DFT results

a-InGaZnO4 (cooling rate 3 K/ps), In atom (bonded to 5 O; 3.50 Å from the defect) at an O vacancy holding one H (charge +1; as H on metal; the missing O was bonded to 1 In, 1 Ga and 2 Zn; nearest metals Ga at 1.9 Å, Zn at 2.1 Å, Zn at 2.5 Å, In at 2.6 Å and Ga at 3.5 Å) by HSE06 on r²SCAN geometries (remark: such values missed their lab check, which had only other elements; a learned potential made the glass) → quadrupole coupling C_Q of ¹¹⁵In 191 MHz